Computed values

At the r2SCAN meta-GGA level, an O vacancy with added S near the interface of amorphous Al2O3 on amorphous InGaZnO4 (6.4 Å into the amorphous InGaZnO4 from interface 1) (remark: one site in one model; the defect moves or rebonds away from this site; a lower structure may be missing; not checked against measurements) shows a binding energy of S relative to a free S atom (positive if bound), Fermi level at the CBM of amorphous InGaZnO4 of 2.25 eV. At the r2SCAN meta-GGA level, missing O atom with S added, near the boundary of amorphous SiO2 on amorphous InGaZnO4 (model 2) (1.2 angstroms inside the InGaZnO4 (amorphous) from interface 1) (remark: one site in one model; the defect moves or rebonds away from this site; a nearby site is lower; a lower structure may be missing; its depth differs with its charge; not checked against measurements) shows a binding energy with respect to atomic S (positive = exothermic binding), q = +2 → +2 of 3.08 eV and a sulfur binding energy (positive when bound, relative to the free atom) for EF at the top of the valence band of amorphous InGaZnO4 of 3.08 eV.